First-principles data

[DFT-r2SCAN] amorphous gallium zinc oxide with an atomic Ga:Zn ratio of 1:1, Zn atom (bonded to 4 O; 3.07 Å from the defect) at interstitial H (charge +1; as a hydroxyl; nearest metals Ga at 2.4 Å, Ga at 2.5 Å, Ga at 2.6 Å, Zn at 2.9 Å and Zn at 3.1 Å) (remark: such values missed their lab check; a learned potential made the glass; includes a lasting rearrangement of the glass): quadrupole coupling C_Q of ⁶⁷Zn = 26.1 MHz, field-gradient asymmetry η = 0.80
[LAK on r²SCAN geometries] amorphous indium zinc oxide with an atomic In:Zn ratio of 5:1, Zn atom (bonded to 4 O; 3.85 Å from the defect) at interstitial H (charge -1; as a hydroxyl; nearest metals Zn at 2.5 Å, In at 2.6 Å, In at 2.9 Å, In at 2.9 Å and In at 3.0 Å) (remark: such values missed their lab check; a learned potential made the glass; it may ionize in a larger cell; metals trap two of the electrons, and in HSE06 such forms are almost never as stable as charge +1; the sign means little, as η is near 1): quadrupole coupling C_Q of ⁶⁷Zn = -26.6 MHz